Calculated properties

Al2AsSb (010) (space group Pmc21), slab thickness = 14.4 Å / HISS / computed bandgap 1.54 eV
SrCaO4 (space group C2/m), (010) surface, 4.7 Å film / HISS / computed bandgap 4.49 eV
Hf2Se6Sn (space group P-31m) / r2SCAN+D3(BJ) / computed bandgap 0.23 eV
MoS3TaTe (space group P2/m), 2D form, 1L nanosheet / DFT (LDA) / computed bandgap 0.00 eV
La4Pd3PtGe4N4 (space group I-42m) / PBEsol+DMFT / computed bandgap 0.00 eV
Al2BaPo4 (space group I422) / BEEF-vdW / computed bandgap 1.03 eV
K2TlVSe4 (space group I-42m), (001) surface, 19.1 Å film / DFT (PBEsol) / computed bandgap 0.90 eV
CuGaHf (space group P-62m) / hybrid DFT (HSE06) / computed bandgap 0.00 eV
Mo5Nb2Ta (100) (space group I4/mmm), slab thickness = 4.5 Å / hybrid DFT (HSE06) / computed bandgap 0.00 eV
NiO2Pt (11-20) (space group R-3m), slab thickness = 4.3 Å / hybrid DFT (HSE06) (remark: not the ground state) / computed bandgap 0.00 eV
AsGa4InSb4 (100) (space group Imm2), slab thickness = 4.3 Å / DFT (r2SCAN) / computed bandgap 1.35 eV
CoFe5Pt4 (space group Pmmm) / DFT (r2SCAN) / computed bandgap 0.00 eV